Simulation summary

CeAg8Se6 (space group R-3) / r²SCAN / average atomic basin volume of silver from Bader analysis: 19.3 Å³ / average atomic basin volume of cerium from Bader analysis: 19.6 Å³ / average atomic basin volume of selenium from Bader analysis: 29.4 Å³